First-principles data

| Crystal | Symmetry | System | Method | Remark | Result |
|---|---|---|---|---|---|
| AlSb | F-43m, cubic | Al-site Cd in the core of the 30° Al-core Shockley partial, Burgers vector 1/6⟨112⟩, line along ⟨110⟩, glide plane (111), core structure: glide set, with its core atoms paired along the line, one defect per 17.5 Å of line | HSE06 on r2SCAN geometries | not checked against measurements | most stable charge state at the dislocation core with the Fermi level at mid-gap -1 e; equilibrium charge state q in the bulk for E_F = E_VBM + E_g/2 -1 e |
| Rh interstitial in a-GeO2 | - | Fermi level at mid-gap | r2SCAN+rVV10 on r2SCAN geometries | not checked against measurements; a learned potential made the glass | charge state with the lowest formation energy 1 e |